DFT results

PBE run on monoclinic NiIr₂TiSi₄ (space group Pm, #6), applied [100]–[010] shear of +1.12% finished: electronic DOS in a window of about ±0.2 eV centered on the Fermi energy = 0.561 states/eV per atom, energy relative to the unstrained structure = 0.168 meV atom⁻¹, σ_shear = 0.334 GPa
PBE run on orthorhombic Nb₂SrLiO₆ (space group Cmmm, #65) finished: electronic DOS in a window of about ±0.2 eV centered on the Fermi energy = 0.187 states/eV per atom
PBEsol run on tetragonal Al₅Rh₄Ru (space group P4/m, #83) finished: mass per unit volume = 8.207 g cm⁻³, avg. NN distance rNN = 2.554 angstrom, lattice parameter along the a axis = 6.632 angstrom, c-axis lattice parameter = 2.979 angstrom, mean bond length between the Ru site and its 8 nearest neighbours = 2.544 angstrom
PBE+D3(BJ) run on monoclinic In₂SeS (space group Pm, #6), ordered, space group Pm, 61% unlike pairs finished: average volume per atom = 27.8 Å3/atom
PBE+D3(BJ) run on tetragonal GaAuS₂ (space group P4/nmm, #129) finished: average volume per atom = 17.6 Å3/atom
PBEsol run on Pt2Pd3Ge2Si3 (space group P3m1) finished: average volume per atom = 16.6 Å3/atom
PBE+D3(BJ) run on hexagonal ReWSe₄ (space group P6̄m2, #187) finished: average volume per atom = 19.6 Å3/atom
Stillinger-Weber (force field) run on rhombohedral ZnCdS₂ (space group R3m, #160) finished: second-order elastic constant C44 = 32.26 GPa, ν (Hill average) = 0.291, longitudinal wave velocity of the polycrystalline aggregate = 5.365 km s⁻¹, aggregate shear-wave velocity VS = 2.913 km s⁻¹, Debye temperature from elastic wave velocities = 344.6 K
HSE06@PBE run on SrSnS3 (space group R3m), at 3 GPa finished: calculated Eg^dir = 1.213 eV
PBEsol run on Sn3SeTe2 (space group P-3m1), -2.25% biaxial strain in the (0001) plane finished: calculated band gap = 0.00 eV
PW91 run on rhombohedral Sn₃GeTe₄ (space group R3m, #160), -3.6% uniaxial deformation along [112̄0] (remark: doubtful: so small a gap may close between the k-points) finished: calculated band gap = 0.06 eV
PET-OMat-S (machine-learned potential) run on tetragonal NiMnCa₂O₆ (space group P4/mmm, #123) (remark: without LO-TO splitting) finished: ω_max(Γ) = 633 1/cm
SCAN run on orthorhombic AlB₃N₃P (space group Pmm2, #25) finished: direction-averaged hole mass mh (harmonic mean) = 0.885 m_0
r2SCAN run on orthorhombic In₃P₂As (space group Imm2, #44) finished: average volume per atom = 26.6 Å3/atom
PBEsol run on CrTiN2 (space group P4/mmm) finished: electronic DOS in a window of about ±0.2 eV centered on the Fermi energy = 0.394 states/eV per atom, mean carrier speed at the Fermi energy = 4.922 10⁵ m/s, spin polarization near the Fermi level = 3.05 %, maximum spin magnetic moment on a single atom = 2.288 μB
PW91 run on tetragonal Au₂Sb (space group P4/nmm, #129) finished: electronic DOS in a window of about ±0.2 eV centered on the Fermi energy = 0.440 states/eV per atom